[r2SCAN] CdTe (F-43m) with As on 1.56% of the Te sites (2.3×10²⁰ cm⁻³), periodic array of neutral dopants, at the undoped r2SCAN+rVV10 lattice (remark: not checked against measurements): average linear lattice strain if the cell were allowed to relax = -0.125 %, dopant-induced linear strain normalized to dopant density = -5.53 Å3, calculated bandgap variation arising from impurity-induced lattice strain alone = 0.012 eV